hydroxylated monoclinic ZrO2(-111), with 4.5 bridging OH per nm², carrying the product of O-H* + Ru(tmm)(CO)3 → O-Ru(CO)3(tmm·H)*, reaction Ru(CO)3(tmm·H)* + H2 → Ru(CO)2(tmm·H)(H2)* + CO, 1.33 nm² cell
functional: HSE06-D3(BJ)//r²SCAN+rVV10
remark: not checked against measurements
E(adsorbed products) − E(separated reactants): 0.53 eV
reaction energy including product desorption, relative to the separated reactants: 0.96 eV
desorption energy E_des of the gas-phase product: 0.44 eV

SiOCH model surface of methylated a-SiO2 (2.8 Si-CH3/nm², 1.4 OH/nm²), reaction O-H* + SiCl4 → O-SiCl3* + HCl, 1.45 nm² supercell
functional: rev-vdW-DF2//r²SCAN+rVV10
remark: not checked against measurements; one patch of a glass that a learned potential made; the slab may have a lower form
E(adsorbed products) − E(separated reactants): -0.69 eV
reaction energy including product desorption, relative to the separated reactants: -0.46 eV
desorption energy E_des of the gas-phase product: 0.23 eV